Relaxed structures from a DFT study of the reaction H* → H(g) (desorption of a radical) at a surface In atom on H-covered InN(0001)

They can include metastable forms and reference structures, such as a clean host or a free molecule. Learned potentials proposed many of the starting structures, and made any amorphous part.

A slab (B3F9H18In48N48), relaxed in r2SCAN+rVV10 with the first 45 atoms held:
126
Lattice="12.2549 0 0 -6.1275 10.6131 0 0 0 25" pbc="T T F"
F 3.507 1.156 6
F 9.5 2.459 6
F -0.753 3.46 6
F -2.62 4.693 6
F 3.373 5.997 6
F 5.375 6.998 6
F 3.507 8.231 6
F -2.754 9.535 6
F -0.753 10.536 6
B 4.085 0 6.457
B -2.042 3.538 6.457
B 4.085 7.075 6.457
H 10.213 0 6.987
H 1.021 1.769 6.987
H 7.149 1.769 6.987
H 4.085 3.538 6.987
H 1.021 5.307 6.987
H 7.149 5.307 6.987
H -2.043 7.075 6.987
H -5.106 8.844 6.987
H 1.021 8.844 6.987
N 4.085 0 7.997
N 10.213 0 7.997
N 1.021 1.769 7.997
N 7.149 1.769 7.997
N -2.042 3.538 7.997
N 4.085 3.538 7.997
N 1.021 5.307 7.997
N 7.149 5.307 7.997
N -2.043 7.075 7.997
N 4.085 7.075 7.997
N -5.106 8.844 7.997
N 1.021 8.844 7.997
In 2.042 0 8.685
In 8.17 0 8.685
In -1.021 1.769 8.685
In 5.106 1.769 8.685
In 2.042 3.538 8.685
In 8.17 3.538 8.685
In -1.021 5.307 8.685
In 5.106 5.307 8.685
In -4.085 7.075 8.685
In 2.042 7.075 8.685
In -1.021 8.844 8.685
In 5.106 8.844 8.685
N 2.039 0 10.846
N 8.17 0 10.826
N -1.019 1.766 10.846
N 5.108 1.772 10.847
N 2.042 3.538 10.826
N 8.167 3.537 10.846
N -1.02 5.31 10.846
N 5.108 5.304 10.846
N -4.085 7.075 10.826
N 2.039 7.075 10.846
N -1.019 8.841 10.846
N 5.108 8.847 10.846
In 10.21 0 11.547
In 1.023 1.771 11.547
In 7.15 1.766 11.547
In 4.082 3.538 11.547
In 1.022 5.304 11.547
In 7.15 5.309 11.547
In -2.045 7.076 11.547
In -5.105 8.842 11.547
In 1.023 8.846 11.547
In 4.085 0 11.556
In -2.042 3.538 11.556
In 4.085 7.075 11.556
N 4.085 0 13.74
N 10.201 0 13.693
N 1.027 1.779 13.694
N 7.155 1.758 13.693
N -2.042 3.538 13.74
N 4.073 3.538 13.693
N 1.027 5.296 13.693
N 7.155 5.317 13.693
N -2.054 7.076 13.693
N 4.085 7.075 13.74
N -5.1 8.834 13.693
N 1.027 8.855 13.694
In 2.009 0 14.394
In -1.004 1.74 14.394
In 5.123 1.798 14.394
In 8.136 3.538 14.394
In -1.005 5.336 14.394
In 5.123 5.277 14.394
In 2.009 7.075 14.394
In -1.004 8.815 14.394
In 5.123 8.873 14.394
In 8.17 0 14.456
In 2.043 3.538 14.456
In -4.085 7.075 14.456
N 2.004 0 16.564
N 8.17 0 16.577
N -1.002 1.735 16.564
N 5.125 1.802 16.563
N 2.042 3.537 16.577
N 8.132 3.537 16.564
N -1.002 5.34 16.563
N 5.125 5.273 16.564
N -4.085 7.075 16.577
N 2.004 7.075 16.564
N -1.002 8.811 16.564
N 5.125 8.877 16.563
In 4.085 0 16.892
In -2.042 3.538 16.893
In 4.085 7.075 16.893
In 10.189 0 17.406
In 7.16 1.749 17.406
In 1.033 1.789 17.406
In 4.062 3.538 17.406
In 1.033 5.287 17.406
In 7.16 5.327 17.406
In -2.065 7.075 17.406
In -5.094 8.824 17.406
In 1.033 8.864 17.406
H 10.234 0 19.136
H 1.011 1.751 19.135
H 7.138 1.787 19.135
H 4.106 3.537 19.136
H 1.01 5.325 19.135
H 7.139 5.289 19.135
H -2.022 7.075 19.135
H 1.012 8.826 19.135
H -5.117 8.862 19.135

A slab (B3F9H17In48N48), relaxed in r2SCAN+rVV10 with the first 45 atoms held:
125
Lattice="12.2549 0 0 -6.1275 10.6131 0 0 0 25" pbc="T T F"
F 3.507 1.156 6
F 9.5 2.459 6
F -0.753 3.46 6
F -2.62 4.693 6
F 3.373 5.997 6
F 5.375 6.998 6
F 3.507 8.231 6
F -2.754 9.535 6
F -0.753 10.536 6
B 4.085 0 6.457
B -2.042 3.538 6.457
B 4.085 7.075 6.457
H 10.213 0 6.987
H 1.021 1.769 6.987
H 7.149 1.769 6.987
H 4.085 3.538 6.987
H 1.021 5.307 6.987
H 7.149 5.307 6.987
H -2.043 7.075 6.987
H -5.106 8.844 6.987
H 1.021 8.844 6.987
N 4.085 0 7.997
N 10.213 0 7.997
N 1.021 1.769 7.997
N 7.149 1.769 7.997
N -2.042 3.538 7.997
N 4.085 3.538 7.997
N 1.021 5.307 7.997
N 7.149 5.307 7.997
N -2.043 7.075 7.997
N 4.085 7.075 7.997
N -5.106 8.844 7.997
N 1.021 8.844 7.997
In 2.042 0 8.685
In 8.17 0 8.685
In -1.021 1.769 8.685
In 5.106 1.769 8.685
In 2.042 3.538 8.685
In 8.17 3.538 8.685
In -1.021 5.307 8.685
In 5.106 5.307 8.685
In -4.085 7.075 8.685
In 2.042 7.075 8.685
In -1.021 8.844 8.685
In 5.106 8.844 8.685
N 11.231 1.767 10.848
N 2.046 3.538 10.838
N 8.171 3.538 10.849
N -1.024 5.31 10.848
N -4.083 7.077 10.827
N 2.038 7.08 10.848
N -1.018 8.839 10.849
N 5.109 8.851 10.849
N -4.09 10.609 10.848
N 2.044 10.612 10.827
N 5.106 1.775 10.861
N 5.107 5.302 10.861
In 10.209 0.001 11.546
In 1.017 1.765 11.532
In 7.159 1.766 11.537
In 1.017 5.311 11.532
In 7.159 5.31 11.537
In -2.046 7.076 11.546
In 4.082 7.084 11.544
In 7.15 8.838 11.546
In 1.022 8.851 11.546
In -2.046 10.606 11.544
In -2.041 3.538 11.559
In 4.082 3.538 11.566
N 1.013 1.763 13.687
N 7.173 1.755 13.694
N 1.013 5.31 13.687
N 7.173 5.319 13.693
N -2.056 7.074 13.699
N 4.079 7.091 13.742
N 7.155 8.829 13.7
N 1.028 8.858 13.699
N -2.049 10.595 13.742
N 4.072 10.611 13.699
N -2.042 3.536 13.755
N 4.074 3.537 13.761
In 5.146 1.751 14.339
In 5.146 5.323 14.34
In 11.241 1.735 14.398
In 1.986 3.537 14.388
In 8.14 3.537 14.399
In -1.014 5.339 14.398
In 2.005 7.079 14.39
In -1 8.804 14.394
In 5.128 8.882 14.394
In -4.123 10.608 14.39
In -4.078 7.08 14.459
In 2.05 10.607 14.459
N 1.999 0 16.567
N 8.175 0.004 16.589
N -0.997 1.735 16.577
N 5.148 1.762 16.568
N 1.993 3.538 16.561
N 8.138 3.539 16.578
N -0.997 5.343 16.577
N 5.148 5.316 16.569
N -4.08 7.075 16.589
N 2 7.077 16.567
N -0.996 8.805 16.572
N 5.133 8.887 16.572
In -2.033 3.538 16.908
In 4.061 3.538 16.893
In 4.07 7.11 16.909
In -2.058 10.58 16.91
In 10.195 0.002 17.419
In 7.193 1.75 17.424
In 1.019 1.762 17.419
In 1.02 5.314 17.419
In 7.193 5.327 17.424
In -2.06 7.075 17.419
In 7.16 8.82 17.415
In 1.033 8.87 17.415
H 1.018 8.815 19.147
H -5.11 8.869 19.148
H 10.238 0.01 19.152
H 1.076 1.792 19.151
H 7.079 1.807 19.153
H 1.078 5.28 19.15
H 7.08 5.266 19.153
H -2.018 7.063 19.152
